Computed values

r²SCAN run on Rh6Al2B (Fm-3m), (111) surface, 9.0 Å film finished: mean distance to the nearest neighbour = 2.152 Å, distance between the film's outermost nuclei = 6.675 Å, shortest distance between two atoms = 1.983 Å
EAM (force field) run on PtNi3Al6 (P3m1) finished: lowest optical phonon at the zone centre (negative if imaginary) = 38.90 cm⁻¹
rev-vdW-DF2 run on HfNAt (Pmmn), two-dimensional crystal, thickness of 2 layers finished: ionization energy = 5.1 eV
PET-MAD-S 1.6 (machine-learned potential) run on PdF₃ (P321), (101̄0) slab, film 10.9 angstroms in thickness finished: surface energy = 0.3 J/m2
GGA-PBEsol run on Al₂Fe₈Si (C2/m) (remark: without LO-TO splitting) finished: top optical phonon = 389 cm-1
LDA run on InSbSe, tellurium substitutional on antimony (site 2 of 2) in a sheet, 1 in every 12 substituted finished: calculated widest gap near the Fermi level = 1.084 eV, calculated gap between filled and empty levels = 0.000 eV
r²SCAN run on PtNi₂IrSc₂ (C2/m) finished: mean distance from Ni to its 6 nearest neighbours = 2.483 Å, mean distance from Pt to its 6 nearest neighbours = 2.561 Å
GGA-PBEsol run on TaTi4C5 (I4/m) finished: lowest optical phonon at the zone centre (negative if imaginary) = 212.4 cm⁻¹
GGA-PBEsol run on PdLaP (P6₃/mmc), (112̄0) slab, film 4.2 angstroms in thickness finished: ionization energy = 3.7 eV
HSEsol run on MoIr2 (Pnma), (100) surface, 4.8 Å film finished: calculated band gap = 0.0 eV
BEEF-vdW run on TaCu5, (101) film, about 10 Å thick ({301} on the underlying tetragonal axes) finished: calculated band gap = 0.0 eV
LDA run on Al₃Y₉N₂ (P3̄m1), neutral yttrium vacancy defect (13-fold site), periodic cell with 28 atoms finished: density of states within about 0.4 eV of the Fermi level = 0.683 states/eV per atom
HSE run on Ti2Se3 (P21/m), neutral Ti vacancy (site 2 of 2), 30-atom cell, Se-rich (remark: doubtful: it includes the strain energy of another functional's geometry) finished: defect formation energy = -0.8 eV
GGA-PBEsol run on Cd₆Te₅Se (I222) finished: energy of formation = -0.3 eV/atom
r²SCAN run on Al₄InY₅ (P4/mmm), (110) slab, film 7.6 angstroms in thickness finished: mean distance to the nearest neighbour = 3.128 Å, distance between the film's outermost nuclei = 5.446 Å, shortest distance between two atoms = 3.073 Å
r2SCAN+D3(BJ) run on PbCsCl₂Br (P4/mbm), (101) slab, film 9.4 angstroms in thickness finished: ionization energy = 6.2 eV
HSE run on tetragonal WBaO₄, calcium substitutional on barium, 1 in every 8 substituted finished: calculated widest gap near the Fermi level = 6.215 eV, calculated gap between filled and empty levels = 6.215 eV
GGA-PBEsol run on RuTiO₃ (R3̄), neutral oxygen vacancy defect, 40-atom cell, μi = μi(pure element) finished: defect formation energy = 3.8 eV
BLYP run on Zn₄Pd₄La₃ (C2/m), lithium substitutional on palladium (next to 3 La and 6 Zn), 1 in every 12 substituted finished: density of states within about 0.4 eV of the Fermi level = 0.577 states/eV per atom
PET-OMat-S (machine-learned potential) run on SnIn₃Zn₄Ba₂ (P4̄m2), gold substitutional on zinc (site 2 of 3), 1 in every 16 substituted finished: substitution energy = -0.5 eV
SevenNet-0 (machine-learned potential) run on Mn₂W (Fd3̄m), neutral tungsten vacancy defect, 24-site supercell, μ_W at the W-rich limit finished: defect formation energy = 3.2 eV
r2SCAN+rVV10+SOC run on MgBa₂AsSb (Cmc2₁), (100) slab, film 9.5 angstroms in thickness (remark: doubtful: it includes the strain energy of another functional's geometry) finished: surface energy = 0.8 J/m2
r²SCAN run on Co₃Fe (R3̄m), neutral iron vacancy defect, 36-site supercell, μ_Fe at the Fe-rich limit finished: defect formation energy = 1.4 eV
TM run on GaCa₂GeAs (P2₁/m), (010) slab, film 4.1 angstroms in thickness finished: electron affinity = 2.3 eV